Calculated properties

When Sb4Se2S3 [C2/c] is calculated with rev-vdW-DF2, the absorption edge at α = 10 μm⁻¹ is 1.272 eV, the reflectance at 589 nm is 42.85 %, the n(589 nm) is 3.806, the n(193 nm) is 1.315 and the extinction coefficient at 193 nm is 1.642.
When CdTiO3 [Pnma] (-0.8% uniaxial strain along [001]) is calculated with PBEsol, the absorption edge at α = 10 μm⁻¹ is 2.600 eV, the reflectance at 589 nm is 26.59 %, the n(589 nm) is 3.130, the extinction coefficient at 589 nm is 0.000, the n(193 nm) is 2.017 and the extinction coefficient at 193 nm is 1.231.
When Al6NP4As [P3m1] (at 2 gigapascals) is calculated with M06-SX, the absorption edge at α = 10 μm⁻¹ is 4.167 eV, the reflectance at 589 nm is 23.12 %, the n(589 nm) is 2.852, the extinction coefficient at 589 nm is 0.037, the n(193 nm) is 2.236 and the extinction coefficient at 193 nm is 3.079.
We ran mTASK on Li3N [Pm-3m] and found that its absorption edge at α = 10 μm⁻¹ is 3.318 eV, its reflectance at 589 nm is 12.37 %, its n(589 nm) is 2.085, its extinction coefficient at 589 nm is 0.000, its n(193 nm) is 0.942 and its extinction coefficient at 193 nm is 0.552. When Li3N (P6/mmm) is measured, the refractive index is 2.12 (at 589 nm, only one index listed).
We ran PBEsol on BaSiF6 [R-3] (in the SrSiF6 lattice) and found that its absorption edge at α = 10 μm⁻¹ is 8.527 eV, its reflectance at 589 nm is 3.820 %, its n(589 nm) is 1.486, its extinction coefficient at 589 nm is 0.000, its n(193 nm) is 1.597 and its extinction coefficient at 193 nm is 0.000.
We ran SCAN+rVV10 on Sn3PbO8 [Pm] ((001)-plane biaxial strain: +1%) and found that its absorption edge at α = 10 μm⁻¹ is 2.532 eV, its reflectance at 589 nm is 18.47 %, its n(589 nm) is 2.465, its extinction coefficient at 589 nm is 0.294, its n(193 nm) is 1.971 and its extinction coefficient at 193 nm is 0.654.
We ran SCAN on Al2Ga2P3As [P3m1] and found that its absorption edge at α = 10 μm⁻¹ is 3.018 eV, its reflectance at 589 nm is 29.25 %, its n(589 nm) is 3.356, its extinction coefficient at 589 nm is 0.013, its n(193 nm) is 1.612 and its extinction coefficient at 193 nm is 2.919.
When CdPb3SSe3 [Immm] (Imm2 order with 42% unlike pairs) is calculated with r2SCAN, the absorption edge at α = 10 μm⁻¹ is 1.815 eV, the reflectance at 589 nm is 45.94 %, the n(589 nm) is 4.918, the extinction coefficient at 589 nm is 1.168 and the extinction coefficient at 193 nm is 1.402.
We ran PBEsol on ScKS2O8 [C2/m] (in the ScAgS2O8 lattice) and found that its absorption edge at α = 10 μm⁻¹ is 4.722 eV, its reflectance at 589 nm is 7.392 %, its n(589 nm) is 1.747, its extinction coefficient at 589 nm is 0.000, its n(193 nm) is 1.938 and its extinction coefficient at 193 nm is 0.173. Experiment gives unstrained ScKS2O8 (phase not stated) a refractive index of 1.528 (single crystal, at 589 nm, in the basal plane, crystals regarded as uniaxial positive).
When CaNiF6 [R-3] ((11-20)-plane biaxial strain: +3.6%) is calculated with M06-2X, the absorption edge at α = 10 μm⁻¹ is 8.578 eV, the reflectance at 589 nm is 3.849 %, the n(589 nm) is 1.488, the extinction coefficient at 589 nm is 0.000, the n(193 nm) is 1.619 and the extinction coefficient at 193 nm is 0.000.
When TiGeO4 [I-4] (in the SiGeO4 lattice) is calculated with optPBE-vdW, the absorption edge at α = 10 μm⁻¹ is 4.858 eV, the reflectance at 589 nm is 9.683 %, the n(589 nm) is 1.903, the extinction coefficient at 589 nm is 0.000, the n(193 nm) is 2.563 and the extinction coefficient at 193 nm is 1.038.
When AuVO3 [R-3] is calculated with r²SCANh, the absorption edge at α = 10 μm⁻¹ is 2.059 eV, the reflectance at 589 nm is 37.54 %, the n(589 nm) is 4.078, the extinction coefficient at 589 nm is 0.577, the n(193 nm) is 1.507 and the extinction coefficient at 193 nm is 1.423.
We ran r2SCAN on SrNb2O6 [P-31m] and found that its absorption edge at α = 10 μm⁻¹ is 4.361 eV, its reflectance at 589 nm is 14.10 %, its n(589 nm) is 2.202, its extinction coefficient at 589 nm is 0.000, its n(193 nm) is 1.691 and its extinction coefficient at 193 nm is 1.099.
We ran MGGAC on HfPt2Se6 [C2/m] and found that its absorption edge at α = 10 μm⁻¹ is 1.663 eV, its reflectance at 589 nm is 39.56 %, its n(589 nm) is 4.029, its n(193 nm) is 2.102 and its extinction coefficient at 193 nm is 1.155.
We ran PBEsol on KNbO3 [Pm-3m] (+3% uniaxial strain along [001]) and found that its absorption edge at α = 10 μm⁻¹ is 2.333 eV, its reflectance at 589 nm is 25.64 %, its n(589 nm) is 3.049, its extinction coefficient at 589 nm is 0.081 and its n(193 nm) is 1.714. Experiment gives unstrained KNbO3 (Amm2) a refractive index of 2.2 (single crystal, at 633 nm).
We ran HSE06 on Rb2CsYF6 [Fm-3m] and found that its absorption edge at α = 10 μm⁻¹ is 9.294 eV, its reflectance at 589 nm is 2.652 %, its n(589 nm) is 1.389, its extinction coefficient at 589 nm is 0.000, its n(193 nm) is 1.470 and its extinction coefficient at 193 nm is 0.000.